Crystal  Symmetry  System  Method  Result  measured
ScHf5  P-62m  (10-10) surface, 19.1 Å film  GGA-PBEsol  surface energy 2.2 J/m2  -
lithium carbide LiC  Immm, orthorhombic  (100) surface, 9.1 Å thick film  LAK  electron affinity 2.4 eV  -
In2Ga2As3N  Fmm2, orthorhombic  -  SevenNet-0 (machine-learned potential)  volume 23 Å³/atom  -
wurtzite cadmium(II) sulfide  P63mc, hexagonal  (10-10) surface, 7.1 Å thick film  r2SCAN+D4  electron affinity 4.2 eV  CdS (P63mc): electron affinity 4.5 eV